Simulation summary

Mg2Ti7O15 (P21/m) | r²SCAN | E_f -3.27 eV/atom
Cd2TeO5 (C2/c) | r²SCAN | E_f -1.25 eV/atom
orthorhombic perovskite YGaO3 | r²SCAN | E_f -2.99 eV/atom
NaCa5Cr4Si5O20(AsO4) (I-4c2) | r²SCAN+U | E_f -2.95 eV/atom
Ni23Ge6Se4 (Cm) | r²SCAN+rVV10 | E_f -0.29 eV/atom
CaAc2ZrTe6 (P2_1/c) | r²SCAN+rVV10 | E_f -1.63 eV/atom
Y3ScAl4O12 (Pm) | r²SCAN | E_f -3.61 eV/atom
NaLiGd2Si4N8 (Pca2_1) | HSE | E_f -1.25 eV/atom
Cu3Ga (P6_3/mmc) | r²SCAN+rVV10 | E_f -0.11 eV/atom
Li4ZnGe2Te3S4 (Cc) | r²SCAN+rVV10 | E_f -0.84 eV/atom
NaZr6C2 (R-3m) | r²SCAN | E_f -0.43 eV/atom
Sc3Sb2Te (Immm) | r²SCAN+rVV10 | E_f -1.23 eV/atom
AgSbO3 (C2/m) | r²SCAN | E_f -1.10 eV/atom
Ca3GeSe2S2 (P3_1) | r²SCAN+rVV10 | E_f -1.85 eV/atom
LuHf2Ta4N8 (Cmcm) | r²SCAN | E_f -1.61 eV/atom
Pd2Ag5Au5 (C2/m) | r²SCAN | E_f -0.10 eV/atom